4H-SiC [P63mc], Be on Si's site next to interstitial F, 4H polytype, charge 0, spin 1/2, on the hexagonal site of Si, about Cs symmetry, nucleus: Si with 4 C at 1.85 to 1.91 Å, 1.85 Å from the atom with the most spin, mean of 2 alike | PBEsol on HSE06 geometries (remark: the isotropic part lacks core polarization) | isotropic ²⁹Si hyperfine coupling a 21.6 MHz | axial ²⁹Si hyperfine coupling b (A∥ = a + 2b) 0.30 MHz